DFT results

HSE06 predicts that monoclinic AgScSi₂O₆ in C2/c has a net magnetic moment of 0.00 μB per atom.
r²SCAN+rVV10 predicts that rhombohedral HgTa₂S₄ in R32 (remark: the magnetic order is undecided) has a net magnetic moment of 0.05 μB per atom.
r²SCAN+D4 gives triclinic TeSe₃O in P1 a net magnetic moment of 0.00 μB per atom.
r²SCAN+rVV10 gives La4Ga2AsN5 in C2/c a net magnetic moment of 0.00 μB per atom.
r²SCAN+rVV10 predicts that trigonal LaTh₂SbTe₂ in P3̄m1 has a net magnetic moment of 0.00 μB per atom.
r²SCAN+rVV10 predicts that hexagonal NaMg₂HfZr₂ in P6̄m2 has a net magnetic moment of 0.00 μB per atom.
HSEsol predicts that Pb31TeSe32 in P1 has a net magnetic moment of 0.00 μB per atom.
r²SCAN+rVV10 gives Ti4Al3Bi in P4/nmm a net magnetic moment of 0.00 μB per atom.